Formula; Space group; Functional; Remark; Energy of mixing ΔE_mix (reference states: BaCaTe2 and PbCaTe2, both in space group P4/mmm) [meV/atom]
Ba3Ca4PbTe8; I4/mmm; WC; doubtful: it includes the strain energy of another functional's geometry; 6.183